Ba on ZnTe(110) / DFT (r2SCAN) / specific interface energy γ_i -3.04 J/m^2
TiN (100)/c-BN (110) stack / r2SCAN+rVV10 (remark: this method failed a lab check: work of separation) / interfacial work of separation 0.628 J/m^2
ZnSiN2 (010)/GdTaO4 (001) stack / r2SCAN+rVV10 / interfacial work of separation 2.71 J/m^2 / shortest interatomic distance across the interface 1.65 angstrom / interface dipole Δ -0.0631 eV
Ge (110)/CrSBr (001) stack / r2SCAN+rVV10 / interfacial work of separation 0.134 J/m^2 / shortest interatomic distance across the interface 3.48 angstrom / interface dipole Δ -0.720 eV